Calculated properties

The (110) surface of TiPdZn2 (space group F-43m) (10.8 Å film) was studied in r2SCAN+SOC, where its workfunction equals 4.36 eV.
The (001) surface plane of Zn4Ag2Ba3 (space group C2/m) (8.9-Å-thick slab) was studied in BEEF-vdW, where its workfunction equals 2.93 eV.
The (11-20) surface plane of InNiNb4C2 (space group P-6m2) (7.8-Å-thick slab) was studied in DFT (r2SCAN), where its workfunction equals 3.56 eV.
The (100) surface plane of Sn2Mg2Sr (space group P4/nmm) (9.5-Å-thick slab) was studied in DFT-PBEsol, where its workfunction equals 3.53 eV.
The (10-10) surface plane of Al3RhIr2Hf3 (space group P-62m) (6.2-Å-thick slab) was studied in DFT-PBEsol, where its workfunction equals 3.89 eV.
Within hybrid DFT (HSE06), the (100) surface plane of IrRu3Hf4 (space group I4/mmm) (9.1-Å-thick slab) is found to have a workfunction of 4.46 eV.
The (001) surface plane of CoZr2Ge (space group P21/m) (13.7-Å-thick slab) was studied in vdW-DF-cx, where its workfunction equals 2.56 eV.
The (001) surface of IrIn2O6 (space group Pnnm) (13.1 Å film) was studied in DFT (r2SCAN), where its workfunction equals 4.97 eV.
Within DFT (r2SCAN), the (10-11) surface plane of Au3Y2Ca2 (space group R-3m) (8.5-Å-thick slab) is found to have a workfunction of 2.89 eV.
A (100)-cut slab of Ni3Pt4W2 (≈8-Å-thick layer with the outermost Ni substituted by Cu, indices in the ordered crystal's lattice basis) was studied in hybrid DFT (HSE06), where its workfunction equals 4.06 eV.
Within DFT-PBEsol, the (100) surface plane of In4CuPd (space group I422) (9.9-Å-thick slab) is found to have a workfunction of 3.83 eV.
Within DFT (r2SCAN), the (100) surface plane of Ga2AgPt2 (space group P4/mbm) (11.1-Å-thick slab) is found to have a workfunction of 4.94 eV.